First-principles data

We ran PBEsol on rescaled r²SCAN geometries on RuSi in Pm-3m, #221 (remark: not checked against measurements) and found that its bulk ballistic conductance per area at 300 K (along [010]) is 0.455 ×10¹⁵ S/m².